DFT results

Q: What does HSE06 hybrid DFT give for Ba4RhP (space group C2/m) (remark: doubtful: it includes the strain energy of another functional's geometry)?
A: The formation energy is -0.62 eV/atom.

Q: What does DFT-LDA give for RuFeCoGa (space group P-42m) (remark: doubtful: it includes the strain energy of another functional's geometry)?
A: The formation energy is -0.12 eV/atom.

Q: What does r2SCAN+rVV10 give for ZnSiS (space group P3m1)?
A: The formation energy is 0.00 eV/atom.

Q: What does BEEF-vdW give for Al2NO (space group R-3m) (remark: doubtful: it includes the strain energy of another functional's geometry)?
A: The formation energy is -1.07 eV/atom.

Q: What does HSE06 hybrid DFT give for InGa3PAs3 (space group P3m1) (remark: doubtful: it includes the strain energy of another functional's geometry)?
A: The formation energy is -0.40 eV/atom.

Q: What does MS-B86bl give for Cr6PdGa (space group Pm-3)?
A: The formation energy is 0.19 eV/atom.

Q: What does r2SCAN meta-GGA give for NiCoAl4 (space group P3m1)?
A: The formation energy is -0.22 eV/atom.

Task: estimate the HSE06 hybrid DFT result for CdGa4As4Se (space group Cm).
Answer: formation energy -0.50 eV/atom